Relaxed structures from a DFT study of an O vacancy holding one H in amorphous Sn-Zn oxide (Sn:Zn = 1:2)

They can include metastable forms and reference structures, such as a clean host or a free molecule. Learned potentials proposed many of the starting structures, and made any amorphous part.

A periodic cell (O88Sn22Zn44), relaxed in r2SCAN:
154
Lattice="12.3919 0 0 0 12.3919 0 0 0 12.3919" pbc="T T T"
Sn 0.512 3.199 0.013
O 3.183 5.554 0.108
Zn 4.081 8.85 0.142
O 9.961 12.026 0.172
Zn 8.095 1.338 0.325
O 2.324 2.501 0.274
O 4.441 0.584 0.404
O 2.09 8.701 0.394
Sn 8.467 10.611 0.402
Zn 2.539 0.541 0.57
Sn 1.558 6.701 0.553
O 7.039 11.995 0.686
O 0.276 5.043 0.814
O 7.024 9.193 0.807
O 11.988 7.498 1.044
O 12.236 10.348 1.064
O 5.151 3.419 1.317
Zn 3.188 3.959 1.281
Zn 5.495 5.482 1.394
O 7.48 6.038 1.5
Sn 10.884 5.868 1.552
Sn 10.811 9.064 1.665
Zn 5.598 0.144 1.927
O 0.008 2.501 1.902
Zn 10.211 0.007 1.999
O 9.724 4.355 1.969
O 4.261 8.656 2.012
O 8.902 1.516 2.122
Zn 7.548 7.913 2.121
Zn 10.572 2.664 2.288
O 9.403 10.449 2.34
O 1.891 0.358 2.411
O 9.549 7.483 2.405
O 2.009 6.746 2.486
Zn 0.436 11.506 2.493
Zn 2.495 8.561 2.936
Zn 8.176 5.003 2.967
O 3.037 3.385 3.143
O 4.532 11.353 3.053
Zn 1.473 2.168 3.175
O 5.076 5.278 3.241
Sn 5.222 3.186 3.323
O 6.064 1.221 3.547
O 11.333 12.223 3.509
O 7.224 3.531 3.613
O 11.377 5.888 3.647
O 11.413 8.839 3.608
Sn 5.194 9.541 3.552
O 1.498 10.164 3.699
Zn 0.966 5.945 3.822
O 6.493 8.001 3.786
Zn 2.767 11.767 3.797
Sn 8.169 1.804 4.084
O 10.155 2.586 4.299
Zn 9.743 10.917 4.284
Zn 4.967 6.783 4.357
Sn 10.08 7.448 4.398
O 8.893 5.799 4.749
O 3.762 8.51 4.659
Zn 10.411 4.417 4.796
O 8.577 12.372 4.816
Zn 11.488 1.139 4.957
Zn 3.197 4.37 5.041
Zn 5.248 12.308 4.992
O 0.947 1.917 5.084
O 1.131 7.535 5.093
O 9.002 9.003 5.146
Sn 0.25 9.391 5.112
O 6.033 10.474 5.102
O 4.591 2.993 5.222
O 1.398 4.894 5.356
O 3.289 12.326 5.55
Zn 7.1 9.08 5.848
O 11.18 10.646 5.765
O 3.828 6.135 5.891
O 7.884 2.39 6.062
Zn 0.433 3.459 6.193
Zn 7.677 5.636 6.237
O 11.121 7.856 6.167
Sn 2.709 7.786 6.362
O 11.306 4.732 6.496
Zn 0.03 6.331 6.485
Zn 2.285 1.405 6.551
Zn 7.711 12.216 6.56
O 5.878 0.597 6.74
O 1.577 9.527 6.686
Sn 5.893 2.666 6.77
O 6.151 4.648 6.803
O 6.817 7.411 6.811
O 11.134 1.166 6.878
Zn 2.76 11.035 6.873
Sn 9.939 9.409 7.041
O 8.129 10.369 7.195
Zn 9.37 1.934 7.346
Zn 5.034 6.196 7.424
Zn 11.776 11.872 7.558
O 3.978 2.227 7.744
O 1.381 12.246 7.687
O 3.978 8.078 7.843
O 1.297 2.825 7.9
O 1.153 7.123 7.933
O 8.462 5.662 8.115
Zn 10.262 4.963 8.193
O 8.492 0.433 8.305
O 11.311 10.151 8.323
Zn 4.663 0.395 8.44
O 3.792 11.012 8.517
Zn 11.97 2.109 8.591
O 6.666 2.716 8.664
O 10.267 3.076 8.729
Sn 7.489 7.415 8.746
O 9.287 8.37 8.654
Zn 0.432 8.929 8.712
O 3.013 5.21 9.044
Zn 7.412 10.784 8.973
Zn 7.13 4.495 9.088
O 5.845 6.034 9.212
O 6.283 9.059 9.197
Sn 2.863 3.033 9.317
O 11.498 5.828 9.388
Sn 4.231 9.267 9.449
Sn 1.081 5.653 9.458
O 12.136 0.453 9.721
Sn 1.664 12.066 9.696
O 6.11 12.178 9.665
Sn 7.453 1.301 9.792
O 1.759 9.946 9.847
O 3.014 1.098 9.955
O 1.192 3.808 10.438
Zn 9.839 9.322 10.358
O 4.324 3.634 10.61
O 11.781 8.906 10.623
Zn 9.819 3.321 10.653
Sn 4.359 5.703 10.685
O 7.862 7.468 10.749
O 8.222 10.435 10.731
O 8.198 4.334 10.751
O 3.965 7.708 10.771
O 9.066 1.475 10.918
O 0.977 6.821 11.038
Zn 11.3 6.998 11.008
Zn 10.822 0.608 11.138
Zn 6.691 9.015 11.256
O 4.853 10.104 11.268
O 6.604 1.79 11.535
Zn 5.548 11.952 11.571
O 11.226 2.543 11.714
Sn 0.825 9.822 11.748
O 1.511 11.742 11.731
Sn 7.965 5.879 11.928
Zn 4.874 2.405 12.024
O 5.889 5.812 11.963
O 10.008 6.062 12.12
O 9.747 9.076 12.389

A periodic cell (HO87Sn22Zn44, charge +1), relaxed in r2SCAN:
154
Lattice="12.3919 0 0 0 12.3919 0 0 0 12.3919" pbc="T T T"
O 9.774 9.111 0.039
O 3.213 5.587 0.142
Zn 3.907 8.946 0.131
Zn 8.249 1.224 0.3
O 2.319 2.454 0.335
O 1.923 8.758 0.273
O 9.81 12.108 0.3
O 4.6 0.705 0.411
Sn 8.433 10.569 0.439
Sn 1.533 6.725 0.465
Zn 2.716 0.559 0.574
O 7.028 11.963 0.692
O 0.251 5.026 0.775
O 6.998 9.155 0.838
O 12.174 10.404 1.036
O 11.975 7.502 1.055
Zn 3.243 3.935 1.186
O 5.228 3.493 1.335
Zn 5.496 5.529 1.504
Sn 10.879 5.868 1.543
O 7.483 5.994 1.537
Sn 10.818 9.062 1.718
O 12.341 2.431 1.793
Zn 5.665 0.146 1.951
O 9.738 4.334 1.956
O 4.184 8.724 1.978
Zn 7.575 7.873 2.113
Zn 10.172 12.367 2.137
O 8.901 1.522 2.183
O 1.943 0.343 2.356
Zn 10.571 2.657 2.353
O 1.993 6.792 2.409
O 9.542 7.483 2.422
O 9.393 10.429 2.402
Zn 0.446 11.539 2.446
Zn 1.474 2.17 3.027
Zn 8.214 4.968 2.988
Zn 2.478 8.566 2.968
O 3.073 3.335 3.055
O 4.559 11.372 3.054
Sn 5.224 3.139 3.32
O 4.951 5.27 3.398
Sn 5.206 9.528 3.492
O 11.416 12.273 3.547
O 6.086 1.216 3.577
O 11.34 5.899 3.644
O 11.406 8.828 3.641
O 7.196 3.55 3.661
Zn 0.888 6.097 3.739
O 1.462 10.19 3.673
O 6.489 7.976 3.751
Zn 2.775 11.704 3.759
Sn 8.168 1.813 4.105
Zn 9.666 10.88 4.342
O 10.181 2.587 4.351
Sn 10.051 7.441 4.423
Zn 3.281 4.694 4.645
Zn 5.181 6.797 4.595
O 3.774 8.606 4.658
Zn 10.427 4.425 4.828
O 8.877 5.782 4.779
O 8.583 0 4.862
Zn 11.599 1.188 4.975
O 1.101 2.005 5.044
O 6.122 10.473 5.008
Zn 5.273 12.241 4.978
O 1.149 7.632 5.089
Sn 0.228 9.457 5.119
O 4.493 2.901 5.216
O 1.479 5.007 5.172
O 8.988 9.01 5.167
O 3.285 12.311 5.521
O 11.135 10.675 5.776
Zn 2.913 1.805 5.917
O 3.829 6.237 5.921
Zn 7.085 9.088 5.869
O 7.861 2.422 6.054
Zn 0.675 3.59 6.095
Zn 7.58 5.63 6.23
O 11.097 7.848 6.179
Sn 2.743 7.927 6.339
Zn 0.066 6.374 6.434
O 11.396 4.737 6.465
Zn 7.659 12.158 6.565
O 5.828 0.596 6.744
O 6.018 4.643 6.737
O 6.78 7.414 6.749
O 1.558 9.654 6.688
Sn 5.904 2.666 6.767
O 11.21 1.2 6.907
Zn 2.497 11.339 6.969
Sn 9.905 9.375 7.079
O 8.083 10.338 7.236
Zn 9.351 1.904 7.267
Zn 11.74 11.826 7.518
Zn 4.716 5.907 7.612
O 3.916 2.289 7.697
O 1.159 7.108 7.903
O 3.913 8.132 7.897
O 1.192 3.516 8.061
Zn 10.203 5.032 8.091
O 8.38 5.629 8.084
O 1.157 12.335 8.067
O 8.511 0.416 8.226
Zn 11.936 2.523 8.226
O 11.308 10.12 8.302
Zn 4.663 0.439 8.47
O 10.155 3.12 8.598
O 9.2 8.293 8.625
O 3.625 11.126 8.646
O 6.652 2.686 8.673
Sn 7.364 7.384 8.708
Zn 0.406 8.863 8.713
O 3.162 5.25 9.021
Zn 7.357 10.709 9.02
Zn 7.167 4.444 9.159
O 5.847 5.981 9.232
O 6.192 9.037 9.226
Sn 1.115 5.511 9.306
O 11.514 5.629 9.347
Sn 2.934 3.064 9.364
Sn 4.116 9.269 9.507
O 6.129 12.198 9.667
Sn 7.548 1.265 9.758
Sn 1.926 11.9 9.859
O 3.067 1.149 9.97
O 1.829 9.782 9.952
Zn 9.642 9.042 10.428
O 11.645 8.704 10.511
Zn 9.897 3.211 10.568
O 4.419 3.648 10.639
O 1.444 3.891 10.582
O 7.849 7.443 10.738
O 9.247 1.345 10.787
O 8.299 4.293 10.763
Sn 4.377 5.718 10.759
O 4.018 7.713 10.844
O 8.15 10.361 10.779
O 0.988 6.702 10.934
Zn 11.331 6.79 10.91
O 0.097 11.685 10.854
Zn 10.936 0.423 11.267
O 11.529 2.363 11.273
Zn 6.592 8.955 11.293
O 4.795 10.149 11.277
O 6.823 1.831 11.526
Sn 0.52 9.79 11.629
Zn 5.586 11.944 11.581
H 2.414 11.736 11.777
Sn 7.968 5.838 11.934
Zn 5.115 2.477 12.024
O 5.915 5.789 12.023
O 9.993 6.076 12.128
Sn 0.542 3.185 12.347

A periodic cell (HO87Sn22Zn44, charge +1), relaxed in HSE06:
154
Lattice="12.3919 0 0 0 12.3919 0 0 0 12.3919" pbc="T T T"
O 9.791 9.129 0.033
O 3.206 5.589 0.136
Zn 3.894 8.953 0.122
Zn 8.254 1.204 0.292
O 2.302 2.468 0.336
O 1.913 8.746 0.254
O 9.799 12.104 0.304
O 4.605 0.701 0.408
Sn 8.438 10.561 0.427
Sn 1.528 6.721 0.458
Zn 2.722 0.579 0.579
O 7.035 11.947 0.694
O 0.236 5.042 0.76
O 7.022 9.149 0.81
O 12.181 10.389 1.037
O 11.968 7.505 1.059
Zn 3.254 3.927 1.187
O 5.236 3.486 1.344
Zn 5.519 5.502 1.495
Sn 10.873 5.885 1.539
O 7.487 6.003 1.521
Sn 10.816 9.065 1.712
O 12.351 2.478 1.817
Zn 5.667 0.139 1.95
O 9.75 4.356 1.965
O 4.171 8.791 1.98
Zn 7.565 7.884 2.114
O 8.903 1.536 2.187
Zn 10.126 12.358 2.155
O 1.933 0.337 2.353
Zn 10.57 2.674 2.362
O 1.978 6.805 2.391
O 9.541 7.494 2.42
O 9.393 10.421 2.395
Zn 0.433 11.537 2.455
Zn 2.467 8.577 2.946
Zn 1.484 2.171 3.035
Zn 8.214 4.974 2.982
O 3.11 3.303 3.054
O 4.569 11.384 3.086
Sn 5.234 3.134 3.325
O 4.953 5.258 3.398
Sn 5.174 9.536 3.525
O 11.403 12.28 3.544
O 6.091 1.228 3.567
O 11.333 5.921 3.633
O 11.399 8.834 3.638
O 7.2 3.547 3.653
Zn 0.881 6.111 3.734
O 6.455 7.995 3.734
O 1.452 10.19 3.682
Zn 2.768 11.71 3.761
Sn 8.168 1.819 4.101
Zn 9.669 10.873 4.347
O 10.17 2.599 4.357
Sn 10.048 7.449 4.41
Zn 3.305 4.676 4.645
Zn 5.131 6.811 4.563
O 3.751 8.579 4.654
O 8.566 -0.001 4.834
Zn 10.427 4.445 4.821
O 8.878 5.8 4.774
Zn 11.602 1.204 4.972
O 6.077 10.455 5.045
Zn 5.267 12.245 4.984
O 1.106 2.017 5.054
O 1.505 5.001 5.127
O 1.129 7.626 5.107
Sn 0.228 9.448 5.112
O 4.513 2.897 5.223
O 8.987 9.005 5.164
O 3.274 12.306 5.531
O 11.143 10.65 5.777
Zn 2.928 1.798 5.926
O 3.824 6.244 5.94
Zn 7.088 9.091 5.884
O 7.855 2.402 6.047
Zn 0.702 3.622 6.089
Zn 7.59 5.641 6.244
O 11.069 7.84 6.17
Sn 2.726 7.913 6.348
O 11.404 4.74 6.457
Zn 0.041 6.392 6.452
Zn 7.664 12.17 6.556
O 5.824 0.607 6.745
O 6.034 4.628 6.742
O 1.556 9.642 6.665
Sn 5.913 2.663 6.775
O 6.79 7.416 6.769
O 11.216 1.187 6.907
Zn 2.499 11.317 6.981
Sn 9.901 9.361 7.07
O 8.102 10.345 7.226
Zn 9.358 1.903 7.275
Zn 11.743 11.804 7.516
Zn 4.734 5.897 7.606
O 3.927 2.302 7.717
O 1.167 7.095 7.905
O 3.892 8.168 7.891
O 1.202 3.523 8.058
Zn 10.213 5.028 8.098
O 8.387 5.633 8.096
O 1.153 12.299 8.082
O 8.506 0.42 8.22
Zn 11.948 2.518 8.201
O 11.294 10.093 8.293
Zn 4.662 0.441 8.476
O 10.175 3.12 8.601
O 9.184 8.302 8.619
O 6.677 2.681 8.67
Sn 7.367 7.377 8.713
Zn 0.411 8.857 8.729
O 3.625 11.123 8.664
O 3.154 5.244 9.046
Zn 7.36 10.7 9.012
Zn 7.172 4.445 9.169
O 5.844 5.98 9.233
O 6.195 9.029 9.217
Sn 1.12 5.502 9.313
O 11.532 5.647 9.334
Sn 2.929 3.066 9.374
Sn 4.128 9.266 9.505
O 6.139 12.198 9.662
Sn 7.551 1.256 9.751
Sn 1.929 11.887 9.863
O 3.031 1.154 9.957
O 1.825 9.784 9.961
Zn 9.667 9.074 10.409
O 11.66 8.705 10.524
Zn 9.892 3.195 10.568
O 4.401 3.65 10.649
O 1.416 3.87 10.57
O 7.842 7.426 10.727
O 9.246 1.332 10.768
O 8.301 4.296 10.78
Sn 4.378 5.717 10.762
O 4.029 7.709 10.833
O 8.161 10.361 10.772
O 0.992 6.684 10.935
Zn 11.339 6.782 10.916
O 0.109 11.681 10.868
Zn 10.943 0.427 11.291
O 11.503 2.37 11.346
Zn 6.606 8.952 11.278
O 4.801 10.14 11.263
O 6.832 1.813 11.514
Sn 0.522 9.794 11.631
Zn 5.594 11.937 11.579
H 2.425 11.718 11.754
Sn 7.969 5.844 11.929
Zn 5.14 2.479 12.024
O 5.92 5.773 12.01
O 9.984 6.09 12.135
Sn 0.535 3.2 12.364

A periodic cell (O88Sn22Zn44), relaxed in HSE06:
154
Lattice="12.3919 0 0 0 12.3919 0 0 0 12.3919" pbc="T T T"
Sn 0.504 3.216 0.018
O 3.185 5.568 0.107
Zn 4.064 8.87 0.123
O 9.929 12.043 0.185
Zn 8.103 1.309 0.321
O 2.301 2.514 0.285
O 4.434 0.569 0.404
O 2.077 8.7 0.351
Sn 8.473 10.602 0.398
Sn 1.559 6.707 0.544
Zn 2.531 0.553 0.583
O 7.042 11.974 0.697
O 0.271 5.059 0.8
O 7.052 9.183 0.786
O 11.987 7.502 1.051
O 12.23 10.339 1.068
O 5.15 3.412 1.326
Zn 3.192 3.957 1.283
Zn 5.518 5.452 1.382
Sn 10.886 5.883 1.548
O 7.487 6.039 1.485
Sn 10.81 9.062 1.666
Zn 5.592 0.139 1.931
O 0.004 2.535 1.904
O 9.74 4.377 1.974
O 4.236 8.745 2.008
Zn 10.158 12.389 2.027
O 8.896 1.531 2.132
Zn 7.544 7.916 2.118
Zn 10.566 2.681 2.3
O 9.402 10.436 2.338
O 1.879 0.354 2.423
O 9.553 7.487 2.405
O 1.998 6.765 2.469
Zn 0.421 11.505 2.502
Zn 2.487 8.574 2.931
Zn 8.184 5.004 2.96
O 3.057 3.372 3.147
O 4.541 11.375 3.108
Zn 1.471 2.173 3.173
O 5.074 5.27 3.234
Sn 5.229 3.187 3.33
O 6.065 1.24 3.538
O 11.319 12.226 3.511
O 7.225 3.535 3.607
O 11.377 5.904 3.637
O 11.409 8.84 3.607
Sn 5.168 9.55 3.579
O 1.48 10.164 3.712
Zn 0.962 5.961 3.814
O 6.462 8.017 3.76
Zn 2.751 11.766 3.813
Sn 8.158 1.812 4.084
O 10.137 2.6 4.305
Zn 4.957 6.784 4.337
Zn 9.744 10.914 4.291
Sn 10.086 7.449 4.388
O 8.901 5.811 4.747
O 3.745 8.509 4.657
Zn 10.416 4.432 4.796
O 8.567 12.379 4.795
Zn 11.472 1.154 4.956
Zn 3.217 4.378 5.03
Zn 5.227 12.306 5.001
O 0.928 1.925 5.083
O 1.133 7.535 5.1
O 9.007 8.986 5.148
Sn 0.248 9.376 5.111
O 6.015 10.458 5.124
O 4.615 3.002 5.228
O 1.418 4.903 5.336
O 3.261 12.312 5.576
O 11.187 10.618 5.768
O 3.836 6.148 5.886
Zn 7.109 9.084 5.861
O 7.869 2.372 6.057
Zn 0.47 3.481 6.192
Zn 7.687 5.632 6.244
O 11.118 7.852 6.152
Sn 2.709 7.779 6.362
O 11.325 4.735 6.488
Zn 0.036 6.341 6.489
Zn 7.706 12.22 6.545
Zn 2.239 1.371 6.562
O 5.873 0.603 6.734
O 1.57 9.507 6.678
Sn 5.892 2.662 6.782
O 6.163 4.636 6.812
O 6.833 7.405 6.817
O 11.122 1.145 6.881
Zn 2.749 11.014 6.912
Sn 9.942 9.392 7.03
O 8.156 10.373 7.182
Zn 9.361 1.921 7.356
Zn 5.054 6.197 7.415
Zn 11.767 11.852 7.555
O 1.369 12.226 7.72
O 4.003 2.229 7.78
O 3.98 8.069 7.831
O 1.31 2.809 7.899
O 1.168 7.11 7.938
O 8.475 5.657 8.117
Zn 10.282 4.962 8.186
O 8.471 0.423 8.31
O 11.291 10.132 8.32
Zn 4.663 0.369 8.434
O 3.847 10.957 8.497
Zn 11.962 2.103 8.571
O 9.287 8.363 8.636
O 6.699 2.713 8.659
O 10.265 3.079 8.719
Sn 7.51 7.398 8.739
Zn 0.44 8.941 8.717
Zn 7.446 10.797 8.967
Zn 7.136 4.496 9.095
O 3.013 5.199 9.061
O 5.852 6.032 9.213
O 6.326 9.047 9.173
Sn 2.866 3.027 9.323
O 11.524 5.817 9.383
Sn 4.305 9.242 9.423
Sn 1.097 5.65 9.467
O 12.102 0.464 9.726
Sn 1.603 12.097 9.731
O 6.118 12.176 9.664
Sn 7.445 1.297 9.792
O 2.975 1.092 9.949
O 1.698 10.017 9.856
Zn 9.858 9.333 10.34
O 1.198 3.806 10.434
Zn 9.818 3.319 10.641
O 4.311 3.636 10.622
O 11.787 8.897 10.634
Sn 4.366 5.701 10.685
O 7.873 7.449 10.732
O 3.979 7.704 10.741
O 8.24 10.433 10.729
O 8.201 4.341 10.766
O 9.055 1.486 10.905
O 0.981 6.808 11.039
Zn 11.31 6.982 11.005
Zn 10.806 0.63 11.16
Zn 6.727 9.01 11.241
O 4.887 10.08 11.244
O 6.602 1.759 11.533
Zn 5.555 11.942 11.573
O 11.231 2.559 11.716
Sn 0.807 9.838 11.749
O 1.462 11.764 11.755
Sn 7.97 5.884 11.924
Zn 4.887 2.399 12.03
O 5.897 5.809 11.951
O 10.003 6.076 12.13
O 9.765 9.095 12.389

A periodic cell (O88Sn22Zn44), relaxed in r2SCAN:
154
Lattice="12.3919 0 0 0 12.3919 0 0 0 12.3919" pbc="T T T"
O 9.734 9.094 0.004
Sn 0.494 3.186 0.065
O 3.187 5.561 0.141
Zn 4.056 8.829 0.137
O 9.934 12.072 0.187
Zn 8.114 1.331 0.309
O 4.44 0.591 0.401
O 2.294 2.455 0.361
O 2.061 8.672 0.368
Sn 8.461 10.623 0.405
Sn 1.518 6.676 0.515
Zn 2.541 0.509 0.576
O 7.037 12.004 0.675
O 7.012 9.21 0.828
O 0.24 5.029 0.871
O 11.959 7.497 1.033
O 12.22 10.358 1.053
O 5.16 3.434 1.331
Zn 3.186 3.944 1.255
Zn 5.439 5.507 1.452
O 7.432 6.029 1.539
Sn 10.845 5.875 1.554
Sn 10.804 9.069 1.667
Zn 5.604 0.123 1.911
O 12.367 2.468 1.94
Zn 10.216 0.021 2.021
O 9.684 4.364 1.994
O 4.257 8.574 1.998
O 8.882 1.52 2.136
Zn 7.547 7.913 2.114
Zn 10.541 2.679 2.289
O 9.411 10.473 2.347
O 1.892 0.331 2.42
O 9.524 7.499 2.407
O 1.972 6.728 2.456
Zn 0.421 11.498 2.497
Zn 2.493 8.51 2.949
Zn 8.14 4.997 3.001
O 4.544 11.285 2.971
Zn 1.47 2.148 3.148
O 3.033 3.358 3.121
Sn 5.192 3.14 3.327
O 4.984 5.242 3.324
O 6.045 1.197 3.547
Sn 5.201 9.492 3.512
O 11.349 12.257 3.534
O 11.33 5.909 3.647
O 11.385 8.851 3.614
O 7.178 3.523 3.652
O 1.48 10.134 3.678
Zn 2.796 11.668 3.734
Zn 0.904 5.97 3.788
O 6.5 7.96 3.79
Sn 8.171 1.807 4.094
O 10.156 2.583 4.316
Zn 9.73 10.931 4.297
Zn 5.027 6.776 4.444
Sn 10.047 7.459 4.407
O 3.766 8.512 4.657
Zn 10.401 4.423 4.797
O 8.862 5.806 4.764
O 8.546 12.373 4.83
Zn 3.201 4.509 4.868
Zn 11.557 1.178 4.975
O 6.062 10.452 5.04
Zn 5.31 12.256 4.972
O 1.073 1.961 5.123
O 1.121 7.549 5.08
Sn 0.23 9.396 5.114
O 4.468 2.888 5.232
O 8.983 9.018 5.163
O 1.38 4.902 5.287
O 3.353 12.271 5.467
O 11.163 10.661 5.773
O 3.798 6.152 5.905
Zn 7.088 9.085 5.871
Zn 2.814 1.672 6.056
O 7.869 2.393 6.069
Zn 0.512 3.485 6.247
Zn 7.629 5.651 6.244
O 11.106 7.871 6.166
Sn 2.688 7.815 6.365
O 11.295 4.738 6.477
Zn 0.019 6.331 6.461
Zn 7.692 12.232 6.582
O 6.065 4.656 6.702
O 1.568 9.557 6.671
O 5.832 0.617 6.751
Sn 5.888 2.679 6.76
O 6.781 7.418 6.813
O 11.177 1.221 6.888
Zn 2.672 11.145 6.875
Sn 9.923 9.417 7.059
O 8.105 10.382 7.213
Zn 9.385 1.949 7.336
Zn 4.936 6.139 7.484
Zn 11.779 11.879 7.536
O 3.872 2.279 7.701
O 1.321 12.268 7.731
O 1.122 7.087 7.923
O 3.942 8.072 7.863
O 1.089 3.423 8.147
Zn 10.217 4.97 8.145
O 8.4 5.644 8.119
O 8.484 0.468 8.287
O 11.3 10.156 8.333
Zn 4.607 0.411 8.463
O 3.748 11.029 8.512
Zn 11.951 2.18 8.614
O 6.595 2.734 8.67
O 10.207 3.098 8.732
O 9.249 8.36 8.654
Zn 0.409 8.882 8.732
Sn 7.438 7.413 8.751
Zn 7.37 10.767 8.988
Zn 7.111 4.487 9.15
O 3.03 5.224 9.091
O 5.822 6.014 9.223
O 6.239 9.062 9.204
Sn 2.848 3.06 9.365
Sn 1.018 5.489 9.378
O 11.441 5.762 9.392
Sn 4.176 9.282 9.456
O 6.094 12.192 9.648
Sn 1.64 12.075 9.696
O 12.153 0.569 9.775
Sn 7.441 1.315 9.776
O 1.746 9.924 9.847
O 3.015 1.109 9.928
Zn 9.809 9.281 10.371
O 4.335 3.629 10.636
O 1.278 3.816 10.628
O 11.764 8.87 10.623
Zn 9.804 3.354 10.66
Sn 4.325 5.711 10.716
O 8.199 10.428 10.738
O 8.158 4.33 10.798
O 7.819 7.47 10.759
O 3.964 7.72 10.784
O 9.059 1.493 10.894
O 0.95 6.71 10.99
Zn 11.307 6.938 10.986
Zn 10.817 0.658 11.163
Zn 6.653 9.024 11.271
O 4.823 10.118 11.275
O 6.605 1.779 11.529
Zn 5.542 11.958 11.56
Sn 0.806 9.809 11.737
O 1.511 11.729 11.722
O 11.171 2.594 11.784
Zn 4.891 2.408 12.042
O 5.851 5.833 12.003
Sn 7.919 5.889 11.956
O 9.964 6.075 12.129

A periodic cell (HO87Sn22Zn44, charge +1), relaxed in r2SCAN:
154
Lattice="12.3919 0 0 0 12.3919 0 0 0 12.3919" pbc="T T T"
Sn 0.539 3.17 -0.001
O 3.227 5.587 0.162
Zn 3.878 9.204 0.226
Sn 8.39 10.457 0.242
Zn 8.227 1.118 0.27
O 1.965 8.748 0.315
O 9.786 12.05 0.275
O 4.541 0.686 0.448
O 2.306 2.444 0.422
Sn 1.549 6.737 0.491
Zn 2.651 0.511 0.585
O 6.967 9.02 0.678
O 7.001 11.838 0.658
O 0.295 5.021 0.816
O 11.979 7.491 1.059
O 12.14 10.433 1.073
Zn 3.242 3.934 1.215
O 5.235 3.504 1.344
Zn 5.501 5.53 1.534
Sn 10.911 5.84 1.551
O 7.489 5.974 1.57
Sn 10.78 9.053 1.661
O 12.329 2.451 1.844
Zn 5.667 0.099 1.922
O 9.732 4.329 1.958
O 4.184 8.757 2.022
Zn 7.564 7.884 2.105
Zn 10.086 12.279 2.117
O 8.87 1.491 2.158
Zn 10.531 2.619 2.317
O 9.311 10.355 2.349
O 1.897 0.358 2.418
O 2.006 6.785 2.436
O 9.536 7.456 2.402
Zn 0.409 11.547 2.499
Zn 8.229 4.961 3.024
Zn 2.471 8.556 3.012
Zn 1.477 2.187 3.053
O 3.094 3.333 3.094
O 4.58 11.363 3.081
Sn 5.218 3.128 3.336
O 4.95 5.264 3.432
O 6.082 1.212 3.543
O 11.379 8.847 3.62
Sn 5.188 9.519 3.566
O 11.326 12.232 3.56
O 7.189 3.538 3.657
O 11.35 5.889 3.656
O 1.461 10.187 3.717
Zn 2.783 11.711 3.745
Zn 0.904 6.072 3.76
O 6.483 7.969 3.756
Sn 8.167 1.801 4.09
O 10.17 2.584 4.329
Zn 9.648 10.843 4.302
Sn 10.051 7.436 4.397
Zn 5.158 6.794 4.615
Zn 3.305 4.678 4.706
O 3.766 8.574 4.713
Zn 10.435 4.411 4.843
O 8.888 5.779 4.805
O 8.555 12.364 4.829
Zn 11.582 1.192 4.946
Zn 5.312 12.253 4.936
O 1.096 2.001 5.069
O 1.155 7.613 5.103
Sn 0.203 9.419 5.124
O 6.096 10.451 5.079
O 1.5 5 5.206
O 8.972 8.986 5.165
O 4.497 2.894 5.269
O 3.331 12.326 5.494
O 11.111 10.642 5.809
Zn 7.077 9.064 5.911
Zn 2.905 1.787 5.957
O 7.889 2.469 6.031
O 3.843 6.235 5.994
Zn 0.68 3.584 6.115
O 11.108 7.847 6.162
Zn 7.613 5.63 6.278
Sn 2.72 7.899 6.412
O 11.402 4.729 6.487
Zn 0.063 6.37 6.461
Zn 7.725 12.125 6.573
O 5.903 0.615 6.674
O 1.509 9.622 6.727
Sn 5.951 2.675 6.773
O 6.037 4.645 6.758
O 6.808 7.407 6.83
Zn 2.486 11.287 6.83
O 11.185 1.236 6.879
Sn 9.887 9.342 7.071
Zn 9.358 1.992 7.259
O 8.071 10.306 7.261
Zn 11.636 11.828 7.47
Zn 4.763 5.916 7.655
O 3.904 2.166 7.803
O 1.106 12.343 7.849
O 1.185 7.111 7.914
O 3.904 8.188 7.961
O 1.207 3.507 8.093
O 8.397 5.594 8.139
O 8.598 0.452 8.166
Zn 11.945 2.513 8.21
Zn 10.24 5.057 8.15
Zn 4.771 0.339 8.295
O 11.231 10.129 8.372
O 3.597 11.195 8.53
O 10.194 3.146 8.643
O 6.695 2.65 8.675
O 9.253 8.283 8.66
Sn 7.43 7.364 8.779
Zn 0.44 8.885 8.773
O 3.165 5.252 9.087
Zn 7.351 10.568 9.081
Zn 7.169 4.411 9.216
O 5.853 5.944 9.275
Sn 2.903 3.009 9.436
Sn 1.118 5.513 9.351
O 11.53 5.755 9.367
O 6.204 8.987 9.393
Sn 4.116 9.356 9.542
Sn 1.841 11.925 9.625
O 6.145 12.117 9.568
Sn 7.577 1.168 9.715
O 1.904 9.863 9.935
O 2.753 1.15 10.226
Zn 9.993 9.438 10.228
Zn 9.893 3.205 10.605
O 1.422 3.889 10.623
O 11.842 8.827 10.597
O 8.503 10.63 10.604
O 4.412 3.606 10.68
O 0.106 11.759 10.739
O 9.221 1.358 10.8
Sn 4.378 5.693 10.796
O 7.857 7.322 10.767
O 8.237 4.187 10.856
O 4.26 7.777 10.947
O 1.048 6.724 10.952
Zn 11.358 6.934 10.966
O 4.51 10.375 11.25
Zn 10.908 0.421 11.268
O 11.49 2.365 11.36
Zn 6.233 8.271 11.439
O 6.727 1.611 11.482
Zn 5.575 12.004 11.535
Sn 0.706 9.993 11.73
Sn 8.034 5.77 11.994
Zn 5.11 2.438 12.07
O 5.928 5.875 12.058
O 10.059 6.004 12.112
O 9.786 9.042 12.338
H 2.075 11.445 12.267
